First-principles data

DFT-r2SCAN gives alpha-LiFeO2-type InLiO2 a calculated direct gap Eg^dir of 3.21 eV.